DFT results

amorphous In2O3, In atom (bonded to 6 O at 2.14 to 2.30 Å), defect-free, quenched sample 1
functional: HSE06 on r²SCAN geometries
remark: such values missed their lab check, which had only other elements; a learned potential made the glass
nuclear quadrupole interaction constant C_Q(¹¹⁵In): -176 MHz

clean TiN(100), TiCl4 adsorbed, surface cell area 1.16 nm²
functional: optB88-vdW//r²SCAN+rVV10
remark: not checked against measurements
molecular E_ads, negative for exothermic adsorption: -4.01 eV

bare wurtzite ZnO(10-10), ordered monolayer of the phosphonic acid C18H39O3P (R-PO(OH)2 → RPO3H* + H*, R = octadecyl, H* on a surface anion), molecular coverage 2.39 nm⁻², 2 per periodic cell
functional: optB88-vdW on rev-vdW-DF2 geometries
remark: this kind of calculation missed its lab check; such changes were mostly too negative; protons moved, so the layer isn't quite the equation's product
vacuum level shift ΔE_vac on coating, excluding band bending: -0.35 eV

single Mo interstitial in H-free a-SiOC containing 9% C, total cell charge +1, mean over cells of the lowest-energy site
functional: r²SCAN
remark: this method missed its lab check; the glass is a bond-switching model
separation of the molybdenum atom from its closest neighbor: 1.96 Å

gas-phase formation of BHBr2 and AlH2Br from BBr3 and AlH3 via ligand exchange
functional: ωB97M-V//ωB97X-D3(BJ)
remark: not checked against measurements
enthalpy change from reactants to products at 298 K: -99.7 kJ/mol
Gibbs free energy of reaction at 100 °C and 1 bar: -108.8 kJ/mol
Gibbs free energy of reaction at 200 °C and 1 bar: -111.2 kJ/mol
Gibbs free energy of reaction at 300 °C and 1 bar: -113.6 kJ/mol
Gibbs free energy of reaction at 400 °C and 1 bar: -115.9 kJ/mol

wurtzite SiC, 180° domain wall, (11-20) wall plane, {11-20} inversion domain boundary, biaxially strained by -2% in the plane normal to [0001]
functional: r²SCAN+rVV10
remark: not checked against measurements
wall energy: 604.6 mJ/m²
ΔE‡ for a one-step displacement of the whole domain wall, per wall area: 647.7 mJ/m²
activationless field for motion of the whole domain wall at 0 K: 43 MV/cm
ΔP between the adjacent domains: 400.5 μC/cm²

α-cristobalite SiO2(101) with 4.9 single Si-OH groups per nm², reaction O-BCl2* + H2O → O-BCl(OH)* + HCl (co-reactant's ligand exchange; following O-H* + BCl3 → O-BCl2* + HCl; the grafted B is bonded to one O of the surface), 1.63 nm² supercell
functional: transition-state theory on RPBE//r²SCAN+rVV10
remark: r2SCAN+rVV10 missed its lab check on barriers
log10 of the rate constant in s⁻¹ from the adsorbed state at 300 °C: 9.3
log10 of the rate constant in s⁻¹ from the adsorbed state at 400 °C: 9.7

cubic ZnS, hydrogen diffusing interstitially, path: the lowest for long-range travel, charge +1
functional: r²SCAN
remark: it may have changed its form; not checked against measurements
diffusion barrier with -2% equibiaxial strain applied in the (001) plane (most favourable orientation): 0.512 eV